Simulation summary

compound  symmetry  theory  n-type DOS effective mass [m_e]  effective density of states in the conduction band at room temperature [cm⁻³]  separation between the lowest conduction band and the next one of the same spin [eV]  energy distance to the bottom of the conduction band of opposite spin [eV]  m_dh* [m_e]  effective density of states in the valence band at room temperature [cm⁻³]
orthorhombic KSrTiF6  Imma, No. 74  r²SCAN+U  12  9.9e+20  0.09  0.61  23  2.7e+21